Formula, Case, Functional, Remark, Result
vacant O site near the interface of Al-doped HfO2/SiO2 on Si(001), "0.2 Å into the amorphous HfO2 from interface 3, the second interface of SiO2 with HfO2, total charge +1, reaction: H in the O vacancy → the vacancy + H on a nearby anion", HSE06, "one path at one site in one model; an end point may not be fully relaxed; more than one step, with one saddle converged; the path dips below its end; the products have a lower arrangement; not checked against measurements", backward barrier 0.46 eV
HfO2 glass, "reaction Hf-O + H2S → Hf-SH + H-O of one molecule with one Hf-O bond, one 2.08 Å bond screened for low saddle-point and product energies, nearest neighbours 6 O for the attacked Hf and 3 Hf for the leaving O, whose remaining bonds lie 106° and 147° from this one", r2SCAN on r2SCAN+rVV10 geometries, not checked against measurements; a learned potential made the glass; other bonds change too; the search is unsure in glasses with a metal, E(pre-reaction complex) − E(empty glass) − E(free molecule) 0.82 eV